DFT results

| Crystal | System | Theory | Remark | Result |
|---|---|---|---|---|
| aqueous [Ce(HSO4)(H2O)7]²⁺ | square antiprismatic, doublet, ligand bound by 1 sulfuryl O, protonated at sulfuryl O; ligand, in any protonation state: sulfate | B3LYP-D4/C-PCM with no outer waters | - | highest harmonic wavenumber 3837 cm-1 |
| amorphous In-Ga-Zn oxide (In:Ga:Zn = 2:1:2) | Ga atom (neighbours O at 1.83, 1.87, 1.90 and 2.07 Å; nearest metal Zn at 2.88 Å; 1.73 Å from the defect) at an O vacancy (charge +1; the missing O was bonded to 1 In, 1 Ga and 1 Zn; nearest metals Ga at 1.7 Å, Zn at 1.9 Å, In at 2.1 Å, Zn at 3.3 Å and In at 3.4 Å) | r²SCAN | not checked against measurements; a learned potential made the glass; this method's Ga and In couplings were 30 to 70% too small in two measured radicals; the isotropic part lacks core polarization; this form is never the stable one in HSE06 | isotropic ⁶⁹Ga hyperfine coupling 610 MHz; principal ⁶⁹Ga hyperfine value (smallest in size) 580 MHz; principal ⁶⁹Ga hyperfine value (middle in size) 582 MHz; principal ⁶⁹Ga hyperfine value (largest in size) 667 MHz |
| Ta(CH3O)3N* dissociation into Ta(CH3O)2N* + CH3O* on the nitrogen-terminated (10-11) surface of ε-TaN | - | optB88-vdW//rev-vdW-DF2 | this method puts whole depositions too far uphill | reaction energy (each species adsorbed separately) -0.76 eV |
| LaF3(0001) | reaction La(OiPr)2* + F* → La vacancy + LaF(OiPr)2(g) at a top La atom (originally bonded to 9 F), 1.33 nm² cell | ωB97M-V//r²SCAN+rVV10 | not checked against measurements | desorption energy of the etch product 7.14 eV |
| CH3CH(CH3)NCHCHNC(CH2)CH3(ads) → CH3CH(CH3)NCHCHNC(CH)CH3(ads) + H(ads) on NiAl(110) with mixed Al/Ni termination | - | optB88-vdW//rev-vdW-DF2 | the same calculation in rev-vdW-DF2 missed its lab check | activation barrier from the adsorbed reactant 0.59 eV; energy of the transition state relative to the gas-phase reactant -1.85 eV |
| clean GaN(10-10), with one Al atom in the nearest like top site that isn't bonded to the site | reaction NH3(g) → NH2* + H* (dissociative adsorption; NH2 goes to the Ga atom and H to the N atom) at two bonded surface atoms (bare Ga and bare N), 1.32 nm² cell | transition-state theory on RPBE//r²SCAN+rVV10 | r2SCAN+rVV10 missed its lab check on barriers; a higher saddle may lie on the way; the adsorbed state is at another site | log10 of the rate constant of crossing the barrier in s⁻¹ (from the adsorbed state, 700 °C) 7.8; log10 of the rate constant of crossing the barrier in s⁻¹ (from the adsorbed state, 900 °C) 8.7; log10 of the rate constant of crossing the barrier in s⁻¹ (from the adsorbed state, 1100 °C) 9.4 |
| a-InGaZnO4 (low density, 4.75 g/cc) | In atom (neighbours O at 2.03, 2.10, 2.15 and 2.23 Å; H at 1.83 Å; nearest metal Ga at 2.96 Å; 1.83 Å from the defect) at an O vacancy holding one H (charge +1; as H on metal; the missing O was bonded to 3 In; nearest metals In at 1.9 Å, In at 2.1 Å, In at 2.1 Å, Zn at 3.2 Å and Zn at 3.4 Å) | HSE06 ΔSCF on r²SCAN geometries | not checked against measurements; a learned potential made the glass; without the cell's charged background, about 0.2 eV higher per unit of positive charge | core-level In 3d binding-energy shift (relative to its element's mean in the defect-free film) -0.05 eV |
| interstitial H near the interface of amorphous Al2O3 on amorphous InGaZn4O7 | 3.9 Å into the amorphous InGaZn4O7 from interface 2, bonded to 1 O at charge +1, bonded to 1 In + 1 Zn at charge -1 | HISS | one site in one model; one charge is only metastable; the glass itself may hold the carrier; includes a wider rearrangement of the stack; its depth differs with its charge; the same calculation in HSE06 missed its lab check | transition level above valence band of amorphous InGaZn4O7 (+1/-1) 3.48 eV |